crystal & space group & system & method & work function [eV] \\
\hline
tetragonal Ca1 Ni4 Si2 & I4/mcm & (101) facet, 7.6 Å slab & DFT-PBEsol & 3.92 \\